Simulation summary

matlockite-type BaFCl (P4/nmm) by PET-MAD-S 1.6 (machine-learned potential) -> ΔEf -3.67 eV per atom
In5N2P3 (Cm), -3% biaxial strain in the (11-20) plane, other dimensions held by DFT (r2SCAN) -> average DOS within approximately ±0.2 eV of the Fermi level 0.060 states/eV per atom, energy relative to the unstrained structure 25.52 meV atom⁻¹, mean in-plane normal stress in the tension-positive convention -6.811 GPa
Hg6S5Se (P3m1) by LAK -> computed energy gap 0.00 eV
rhombohedral AgBiSe2 (R-3m) by PBE0 -> computed minimum vertical band gap 1.866 eV
GeSi7 (Cm), started as Cm by Tersoff (force field) -> relative energy vs. the P1 polymorph 0.00 meV atom⁻¹
Mg2Cd3O5 (magnesium cadmium oxide) (Imm2) by DFT-PBEsol -> V/N 14.4 Å3/atom
magnesium metasilicate ilmenite, -2% biaxial strain in the (0001) plane by DFT-PBE -> strain along the (0001) plane normal 0.883 %
AlGa3P4 (P-43m), +2.4% biaxial strain in the (001) plane, other dimensions held by DFT-PBEsol (remark: without LO-TO splitting) -> highest phonon wavenumber at q = 0 (without LO–TO splitting) 404 cm⁻¹